According to PBE, Ni2AsSb in #187 (+1.5% uniaxial strain along [11-20]) has a density of states N(E) averaged over approximately E_F ± 0.2 eV of 0.534 states/eV per atom, a mean Fermi velocity ⟨v_F⟩ of 5.777 10⁵ m/s, a strain-induced change in total energy of 1.324 meV per atom and an axial stress under uniaxial loading (tensile positive) of 1.591 GPa.
According to PBEsol, rock-salt LaS in Fm-3m has a density of states N(E) averaged over approximately E_F ± 0.2 eV of 0.542 states/eV per atom, a mean Fermi velocity ⟨v_F⟩ of 7.300 10⁵ m/s, a Voigt–Reuss–Hill shear modulus of 43.56 GPa, an E_VRH of 112.6 GPa, a C11 of 220.6 GPa and a C12 of 25.21 GPa.
According to PBEsol, Ba2TiPbO6 in #123 (remark: doubtful) has a density of states N(E) averaged over approximately E_F ± 0.2 eV of 0.035 states/eV per atom.
At the PBEsol level, fluorite-type CoSi2 in #225 (-0.75% biaxial strain in the (110) plane) shows a density of states N(E) averaged over approximately E_F ± 0.2 eV of 0.337 states/eV per atom, a mean Fermi velocity ⟨v_F⟩ of 7.538 10⁵ m/s, a strain-induced change in total energy of 1.566 meV per atom and a mean biaxial stress (tension positive) of -2.660 GPa.
According to PBE, RuNiGaAl in #99 (-3% biaxial strain in the (001) plane, other dimensions held) has a density of states N(E) averaged over approximately E_F ± 0.2 eV of 0.339 states/eV per atom and a mean Fermi velocity ⟨v_F⟩ of 5.467 10⁵ m/s.
According to PBE, L11 CoPt in R-3m has a density of states N(E) averaged over approximately E_F ± 0.2 eV of 1.082 states/eV per atom, a mean Fermi velocity ⟨v_F⟩ of 3.833 10⁵ m/s, a degree of spin polarisation around E_F of -66.33 % and a largest local magnetic moment (spin contribution) of 1.895 μ_B. In the lab, CoPt (CuAuI type, P4/mmm) shows an ordered moment of 1.6 μB (for Co, atomically ordered).
At the LDA level, B2 NiMn in Pm-3m (+3% shear strain between [001] and [110]) shows a density of states N(E) averaged over approximately E_F ± 0.2 eV of 1.093 states/eV per atom, a degree of spin polarisation around E_F of -32.20 %, a largest local magnetic moment (spin contribution) of 3.203 μ_B, a strain-induced change in total energy of 3.899 meV per atom and a shear stress component of 3.614 GPa.
According to PBE, FeB-type YPt (+2.4% uniaxial strain along [001]) has a density of states N(E) averaged over approximately E_F ± 0.2 eV of 0.624 states/eV per atom.
At the PBE level, InSbO2Se2 in #65 (on the lattice of InSbO2S2) shows a density of states N(E) averaged over approximately E_F ± 0.2 eV of 0.281 states/eV per atom.
According to optB86b-vdW, Si4GeC3 in #215 (+0.5% uniaxial strain along [111]) (remark: doubtful) has a density of states N(E) averaged over approximately E_F ± 0.2 eV of 0.112 states/eV per atom.
According to LDA, AuCd3 in #221 (-1.6% biaxial strain in the (001) plane) has a density of states N(E) averaged over approximately E_F ± 0.2 eV of 0.289 states/eV per atom.
At the revPBE level, Si3C2Ge in #44 (+1.6% uniaxial strain along [100]) shows a density of states N(E) averaged over approximately E_F ± 0.2 eV of 0.128 states/eV per atom.
At the PBEsol level, Hg4SSeTe2 in #25 (remark: doubtful) shows a density of states N(E) averaged over approximately E_F ± 0.2 eV of 0.468 states/eV per atom.
At the PBE+D3(BJ) level, MoReSe4 in #187 shows a density of states N(E) averaged over approximately E_F ± 0.2 eV of 0.546 states/eV per atom.
According to PBE, VO2 in #141 has a density of states N(E) averaged over approximately E_F ± 0.2 eV of 0.654 states/eV per atom, a degree of spin polarisation around E_F of 99.86 % and a largest local magnetic moment (spin contribution) of 0.883 μ_B.
According to PBEsol, B2 NbRu in Pm-3m has a density of states N(E) averaged over approximately E_F ± 0.2 eV of 1.567 states/eV per atom and a mean Fermi velocity ⟨v_F⟩ of 3.374 10⁵ m/s.
According to revPBE, AlNbO2Se2 in Cmmm has a density of states N(E) averaged over approximately E_F ± 0.2 eV of 0.386 states/eV per atom.
At the PBEsol level, TaSi3C2Ge2 in #8 shows a density of states N(E) averaged over approximately E_F ± 0.2 eV of 0.195 states/eV per atom.
At the PBE level, HfMoN2 in #156 (on the lattice of TiMoN2) shows a density of states N(E) averaged over approximately E_F ± 0.2 eV of 0.476 states/eV per atom.
At the PBEsol level, GaAl2 in I4/mmm (+1.6% uniaxial strain along [100]) (remark: doubtful: the k-mesh, or the interpolation on it, may be too coarse) shows a density of states N(E) averaged over approximately E_F ± 0.2 eV of 0.356 states/eV per atom, a mean Fermi velocity ⟨v_F⟩ of 13.22 10⁵ m/s, a strain-induced change in total energy of 1.243 meV per atom and an axial stress under uniaxial loading (tensile positive) of 1.847 GPa.
According to PBE, TiTaC2 in #166 (+2% uniaxial strain along [0001]) has a density of states N(E) averaged over approximately E_F ± 0.2 eV of 0.302 states/eV per atom and a mean Fermi velocity ⟨v_F⟩ of 6.754 10⁵ m/s.
According to PBEsol, RuNiAl2 in #123 has a density of states N(E) averaged over approximately E_F ± 0.2 eV of 0.346 states/eV per atom, a mean Fermi velocity ⟨v_F⟩ of 5.357 10⁵ m/s, a Voigt–Reuss–Hill shear modulus of 108.8 GPa, an E_VRH of 274.4 GPa, a C11 of 303.9 GPa and a C12 of 140.1 GPa.
According to r2SCAN, NbWGe2Si2 in Cm (+2% biaxial strain in the (001) plane, other dimensions held) has a density of states N(E) averaged over approximately E_F ± 0.2 eV of 0.256 states/eV per atom.
At the PBEsol level, ZrTiSn2 in #31 (-2.25% biaxial strain in the (010) plane) (remark: doubtful) shows a density of states N(E) averaged over approximately E_F ± 0.2 eV of 0.382 states/eV per atom.
According to PBEsol, Co2Ni3Cu2 in #8 (-0.8% uniaxial strain along [001]) has a density of states N(E) averaged over approximately E_F ± 0.2 eV of 1.105 states/eV per atom, a degree of spin polarisation around E_F of -68.00 %, a largest local magnetic moment (spin contribution) of 1.663 μ_B, a strain-induced change in total energy of 0.368 meV per atom and an axial stress under uniaxial loading (tensile positive) of -1.401 GPa.
According to PBE, MnP-type ZrTe in Pnma (+1% uniaxial strain along [100]) has a density of states N(E) averaged over approximately E_F ± 0.2 eV of 0.398 states/eV per atom, a strain-induced change in total energy of 0.388 meV per atom and an axial stress under uniaxial loading (tensile positive) of 0.620 GPa.
According to r2SCAN, TiSnTaS6 in #156 (+1% biaxial strain in the (0001) plane) has a density of states N(E) averaged over approximately E_F ± 0.2 eV of 0.289 states/eV per atom.
According to WC, Zr2MoNb2N5 in #160 (remark: doubtful) has a density of states N(E) averaged over approximately E_F ± 0.2 eV of 0.477 states/eV per atom.
At the LDA (VWN) level, beta-NiAs2 shows a density of states N(E) averaged over approximately E_F ± 0.2 eV of 0.401 states/eV per atom.
At the PBE level, Pd4In in #187 shows a density of states N(E) averaged over approximately E_F ± 0.2 eV of 1.203 states/eV per atom.
According to r2SCAN, B2NSb in #12 has a density of states N(E) averaged over approximately E_F ± 0.2 eV of 0.091 states/eV per atom.
At the LDA level, TaOTe in Cmmm shows a density of states N(E) averaged over approximately E_F ± 0.2 eV of 0.644 states/eV per atom.